crystal	symmetry	method	remark	bulk modulus [GPa]
Al2CF2	#164	DFT (LDA)	doubtful: the cell is unstable against strain in DFT	80
YScIn2N4	C2/m	DFT-PBEsol	-	181
ordered In0.8Al0.2Sb	#119	DFT-PBEsol	-	45
CrFeB2	Amm2	SevenNet-l3i5 (machine-learned potential)	-	247
Cs2CaI4	I4/mmm	PET-MAD-S 1.6 (machine-learned potential)	-	11
Hg2MgSTe2	#156	DFT-PBEsol	-	43
NbWMo4	Cmm2	PET-OMAD-S (machine-learned potential)	-	245
ordered Cs0.5Rb0.5S	#44	SevenNet-0 (machine-learned potential)	-	14
In2CaAs2	#166	DFT-PBEsol	-	51
BiLaO2Se	#11	MACE-MPA-0 (machine-learned potential)	-	70
LuFrTe2	#194	HISS	-	31
Ca3PBr3	#221	PBEsol+D3(BJ)-ATM	-	44
Pd3W	#194	DFT-PBEsol	-	252
ZnMgTlBO3Br2	#146	SevenNet-l3i5 (machine-learned potential)	-	33
BiSn2Ga2Zn2Sb5	#5	DFT-PBEsol	-	47
YCaB2O6	#148	MACE-MPA-0 (machine-learned potential)	-	88